gaseous Te(NMe2)2 (name: bis(dimethylamido)tellurium) was studied in binary-encounter-Bethe (BEB) theory on Hartree-Fock orbitals with an ωB97M-V threshold (remark: not checked against measurements), where its total electron impact ionisation cross-section at 50 eV equals 19.3 Å², its total electron impact ionisation cross-section at 70 eV equals 20.2 Å², its total electron impact ionisation cross-section at 100 eV equals 19.5 Å², its total electron impact ionisation cross-section at 200 eV equals 15.2 Å², its total electron impact ionisation cross-section at 500 eV equals 8.83 Å² and its total electron impact ionisation cross-section at 1000 eV equals 5.32 Å².
H₂ on O/Rh(111) at an O precoverage of 11.9 atoms/nm² (1.01 nm² surface supercell) was studied in r2SCAN+rVV10//rev-vdW-DF2 (remark: the same calculation in rev-vdW-DF2 missed its lab check on clean surfaces; the slab's lower magnetic state isn't used), where its energy of adsorption (negative = exothermic) equals -0.31 eV.